Computed values

crystal & symmetry & case & theory & remark & result \\
\hline
(10$\bar{1}$0) IrNi$_{5}$ surface & P$\bar{6}$2m, hexagonal & 7.5 Å film & DFT-r2SCAN & - & electronic DOS in a window of about ±0.2 eV centered on the Fermi energy 0.907 states/eV per atom; DOS spin polarization near E$_{F}$ -68.94 %; maximum local spin moment 0.960 μB \\
Pt$_{4}$S$_{5}$Te$_{3}$ & Pm, monoclinic & ultrathin sheet, 1 layer & HSE06+D3(BJ) & - & calculated E$_{gap}$ 1.16 eV \\
Ti10ZnSb5 & C2 & neutral Sb vacancy (next to 10 Ti), 32-atom cell, from the pure elements & DFT (LDA) & doubtful: it includes the strain energy of another functional's geometry & ΔE$_{f}$ 4.57 eV \\
CdHg$_{7}$S$_{4}$Se$_{4}$ & Pm, monoclinic & Ag substitutional on Hg (site 4 of 7), 1 in 14 & DFT-r2SCAN & - & lattice parameter a 7.418 Å; lattice constant b 4.228 Å; unit-cell parameter c 14.19 Å; average bond length at the dopant site (4 nearest neighbors) 2.569 Å; volume change per atom -0.920 % \\
(10$\bar{1}$0) LaPdCd surface & P$\bar{6}$2m, hexagonal & 6.6 Å film & DFT-PBEsol & - & electronic DOS in a window of about ±0.2 eV centered on the Fermi energy 0.815 states/eV per atom \\
Co$_{4}$Si$_{5}$ & P2$_{1}$/m, monoclinic & Ir substitutional on Co (site 2 of 4), 1 in 16 & DFT-r2SCAN & - & lattice parameter a 5.559 Å; lattice constant b 3.390 Å; unit-cell parameter c 11.66 Å; average bond length at the dopant site (7 nearest neighbors) 2.448 Å; volume change per atom 1.325 % \\
YZr3C2S2 & P3m1 & (11-20) surface, 8.6 Å film & DFT-r2SCAN & - & electronic DOS in a window of about ±0.2 eV centered on the Fermi energy 0.414 states/eV per atom \\
Zr$_{4}$SiC$_{2}$ & P2$_{1}$/m, monoclinic & neutral vacancy on the Zr sublattice (16-fold site), 28-atom cell & DFT-HSE06 & - & electronic DOS in a window of about ±0.4 eV centered on the Fermi energy 0.394 states/eV per atom \\
Cs2YbBr3Cl & Immm & - & LAK & - & mixing enthalpy with respect to I4/mmm Cs$_{2}$YbCl$_{4}$ and I4/mmm Cs$_{2}$YbBr$_{4}$ -14.6 meV atom⁻¹ \\
(11$\bar{2}$0) CaSn$_{2}$ surface & R$\bar{3}$m, rhombohedral & 8.8 Å film & DFT (LDA) & - & electronic DOS in a window of about ±0.2 eV centered on the Fermi energy 0.649 states/eV per atom \\
B20 NiSi & P2$_{1}$3, cubic & Be substitutional on Si, 12.5% Be & DFT-HSE06 & - & electronic DOS in a window of about ±0.4 eV centered on the Fermi energy 0.171 states/eV per atom \\
Cu6MnO8 & I4/mmm & Li substituting for Cu, 1 in 12 & DFT-PBEsol & doubtful: the result may have an error that comes from the set-up or the analysis & maximum local spin moment 3.077 μB \\
MgRu$_{2}$Al$_{3}$ & - & (110)-cut slab, about 9 Å thick (on the ordered crystal's own axes) & DFT-r2SCAN & - & workfunction 4.41 eV \\
La$_{8}$RhGe$_{5}$ & I$\bar{4}$, tetragonal & neutral Rh-on-La antisite (9-fold site), 28-atom cell, from the pure elements & r²SCAN+SOC & doubtful: it includes the strain energy of another functional's geometry & ΔE$_{f}$ 1.74 eV \\
La4RhIn & C2/c & (001) surface, 11.2 Å film & DFT-PBEsol & - & workfunction 2.75 eV \\
Cu$_{4}$ZrS$_{4}$ & I$\bar{4}$2m, tetragonal & - & DFT-HSE06 & - & volume 18.8 Å^3/atom \\